Simulation summary

1. LaIrGeO (P4/nmm): r2SCAN, intrinsic part, bands filled at 300 K spin Hall conductivity in r2SCAN 62 ħ/e S/cm, spin Hall conductivity in r2SCAN with the spin along its own flow 78 ħ/e S/cm
2. LaAuBi$_{2}$ (P4/nmm): r2SCAN, intrinsic part, bands filled at 300 K spin Hall conductivity in r2SCAN 370 ħ/e S/cm, spin Hall conductivity in r2SCAN with the spin along its own flow 189 ħ/e S/cm
3. LaPdBi$_{2}$ (P4/nmm): r2SCAN, intrinsic part, bands filled at 300 K spin Hall conductivity in r2SCAN -192 ħ/e S/cm, spin Hall conductivity in r2SCAN with the spin along its own flow 77 ħ/e S/cm
4. Au$_{3}$PbSi (Amm2): r2SCAN, intrinsic part, bands filled at 300 K spin Hall conductivity in r2SCAN 61 ħ/e S/cm, spin Hall conductivity in r2SCAN with the spin along its own flow 182 ħ/e S/cm
5. BaCd$_{2}$Bi$_{2}$ (P$\bar{3}$m1): r2SCAN, intrinsic part, bands filled at 300 K spin Hall conductivity in r2SCAN 184 ħ/e S/cm, spin Hall conductivity in r2SCAN with the spin along its own flow 113 ħ/e S/cm
6. BaPb$_{2}$Bi$_{2}$ (R$\bar{3}$m): r2SCAN, intrinsic part, bands filled at 300 K spin Hall conductivity in r2SCAN 42 ħ/e S/cm, spin Hall conductivity in r2SCAN with the spin along its own flow 76 ħ/e S/cm